First-principles data

| Crystal | Symmetry | Theory | Result |
|---|---|---|---|
| TcIrB4 | Pmm2, No. 25 | r2SCAN+rVV10 | calculated density 10.07 g/cm^3; energy relative to competing phases 17 meV/atom; energy of cohesion 6.88 eV atom⁻¹; density of states at the Fermi energy 0.27 per eV per atom |
| PdCuH2 | P-4m2 | DFT-r2SCAN | calculated density 8.31 g/cm^3; energy of cohesion 3.15 eV atom⁻¹; density of states at the Fermi energy 0.245 per eV per atom |